Simulation summary

We ran r²SCAN+U on CuNiRhO4 in Imma and found that its NN Cu–O separation is 1.94 Å, its NN Rh–O separation is 1.99 Å and its NN Ni–O separation is 2.00 Å.
When Tl2PbCl2F2 in I4/mmm is calculated with r²SCAN+rVV10, the NN Pb–F separation is 2.36 Å, the NN Pb–Cl separation is 2.90 Å and the NN Tl–Cl separation is 3.00 Å.
When RbPrSeS in R3m is calculated with r²SCAN+rVV10, the NN Pr–S separation is 2.90 Å, the NN Pr–Se separation is 2.99 Å and the NN Rb–S separation is 3.37 Å.
We ran r²SCAN+U on Cd2FePuO6 in R-3 and found that its NN Fe–O separation is 2.03 Å, its NN Pu–O separation is 2.15 Å and its NN Cd–O separation is 2.19 Å.
We ran DFT-r2SCAN on NaLi2AlH6 in R3 and found that its NN Al–H separation is 1.75 Å, its NN Li–H separation is 1.87 Å and its NN Na–H separation is 2.11 Å.
When Cd2ScPaO6 in R3 is calculated with DFT-r2SCAN, the NN Sc–O separation is 2.10 Å, the NN Pa–O separation is 2.17 Å and the NN Cd–O separation is 2.21 Å.
When Rb3Be2PaO6 in P-3m1 is calculated with DFT-r2SCAN, the NN Be–O separation is 1.55 Å, the NN Pa–O separation is 2.19 Å and the NN Rb–O separation is 2.90 Å.
When Y2Hf4In3N3 in C2/c is calculated with DFT-r2SCAN, the NN Hf–N separation is 2.22 Å, the NN Y–N separation is 2.46 Å and the In–In nearest-neighbor distance is 3.02 Å.